Calculated properties

## NbNiSi (space group F4̄3m)
optB88-vdW results
remark: without LO-TO splitting
highest Γ-point phonon frequency: 291 1/cm

## Hf2TiVO8 (space group C2/m)
PET-OMat-S (machine-learned potential) results
remark: without LO-TO splitting
highest Γ-point phonon frequency: 770 1/cm

## CoAgCu₂ (space group R3m)
SevenNet-l3i5 (machine-learned potential) results
remark: without LO-TO splitting
highest Γ-point phonon frequency: 285 1/cm

## ordered In₀.₅Al₀.₅N (space group P3m1), +1.5% uniaxial strain along [0001]
PBEsol results
remark: doubtful; without LO-TO splitting
highest Γ-point phonon frequency: 692 1/cm